Calculated properties

Ca2Au2PSb (P3m1), at 2 gigapascals
functional: r2SCAN
density of states within about 0.2 eV of the Fermi level: 0.093 states/eV per atom

NbCo5 (P-62m), constrained to the MnCo5 lattice
functional: PBEsol
density of states within about 0.2 eV of the Fermi level: 1.139 states/eV per atom
spin polarisation near the Fermi level: 1.74 %
largest spin moment on one atom: 0.790 μB

Pt5Au (P4/mmm)
functional: r2SCAN+SOC
density of states within about 0.2 eV of the Fermi level: 1.278 states/eV per atom

ZrVCu2Ge4 (P4mm), constrained to the NbVCu2Ge4 lattice
functional: HSE12
density of states within about 0.2 eV of the Fermi level: 0.116 states/eV per atom

ordered Sn2.5Si0.5C (R3m)
functional: PBEsol
density of states within about 0.2 eV of the Fermi level: 0.226 states/eV per atom

VGeSb (I4mm)
functional: PBEsol
density of states within about 0.2 eV of the Fermi level: 0.597 states/eV per atom
mean Fermi velocity: 3.559 10⁵ m/s
shear modulus (Hill average): 82.10 GPa
Young's modulus (Hill average): 200.7 GPa
elastic constant C11: 226.2 GPa
elastic constant C12: 83.18 GPa

CuAg4In3 (P-6m2)
functional: r2SCAN
remark: doubtful
density of states within about 0.2 eV of the Fermi level: 0.375 states/eV per atom

TaCr2Mn (F-43m), biaxially strained by +2.4% in the (111) plane, cell otherwise fixed
functional: r2SCAN
density of states within about 0.2 eV of the Fermi level: 0.510 states/eV per atom
mean Fermi velocity: 2.450 10⁵ m/s
energy relative to the unstrained cell: 24.36 meV/atom
mean in-plane stress, positive in tension: 12.06 GPa

Ta2CrIr (P4/mmm), at 4 gigapascals
functional: TASK
density of states within about 0.2 eV of the Fermi level: 0.604 states/eV per atom
mean Fermi velocity: 4.239 10⁵ m/s

Ag2NiSi (P63/mmc)
functional: MS-PBEl
density of states within about 0.2 eV of the Fermi level: 0.456 states/eV per atom

Ta2CoAl3 (R-3m), at 2.5 gigapascals
functional: r2SCAN+rVV10
density of states within about 0.2 eV of the Fermi level: 0.740 states/eV per atom

rhombohedral V2O3, (11-20) plane strained biaxially by +2%
functional: PBEsol+SOC
density of states within about 0.2 eV of the Fermi level: 0.326 states/eV per atom
largest spin moment on one atom: 1.021 μB
largest orbital moment on one atom, in size: 0.011 μB
experiment: unstrained V2O3 (R-3c): ordered moment 1.2 μB (for V)